Simulation summary

## Ta4CN3 (P63/mmc), (10-12) surface
r2SCAN results
E_vac − EF: 4.27 eV

## hexagonal rhenium diboride(213̄0) slab
r2SCAN results
E_vac − EF: 4.84 eV

## scandium hafnium silicide (Sc₂Hf₃Si₃) (P6₃/mcm, hexagonal), (112̄2) slab
r2SCAN results
E_vac − EF: 3.68 eV

## Y-Pd compound Y₇Pd₃ (P6₃mc, hexagonal), (101̄0) slab
r2SCAN results
E_vac − EF: 3.06 eV

## calcium iridium germanide (CaIrGe₃) (Pm3̄n, cubic), (211) slab
r2SCAN results
E_vac − EF: 3.97 eV

## NbNiB (Cmcm), (111) surface, no spin
r2SCAN results
E_vac − EF: 4.51 eV

## actinium rhodium silicide (AcRhSi₃) (Cmmm, orthorhombic), (110) slab
r2SCAN results
E_vac − EF: 3.00 eV

## LaIn3 (Pm-3m), (110) surface
r2SCAN results
E_vac − EF: 3.73 eV

## Ti-Ru-Os-Al compound Ti₆Ru₆OsAl (R3̄m, rhombohedral), (101̄0) slab
r2SCAN results
E_vac − EF: 3.86 eV

## hafnium zirconium nitride (HfZr₃N) (Pmn2₁, orthorhombic), (010) slab
r2SCAN results
E_vac − EF: 3.48 eV

## AuIn2 (Fm-3m), (331) surface
r2SCAN results
E_vac − EF: 4.23 eV

## technetium germanide (Tc₃Ge) (P6₃/mmc, hexagonal), (101̄0) slab
r2SCAN results
E_vac − EF: 4.59 eV

## ordered TiGe₁.₅Si₀.₅(130) slab (C222₁, orthorhombic)
r2SCAN results
E_vac − EF: 4.21 eV

## U2GeSe (C2/c), (001) surface
r²SCAN+D4 results
E_vac − EF: 3.33 eV

## FeSi-type GaPt(201) slab
r2SCAN results
E_vac − EF: 4.80 eV

## B20 RhSi (P213), (100) surface
r2SCAN results
E_vac − EF: 4.55 eV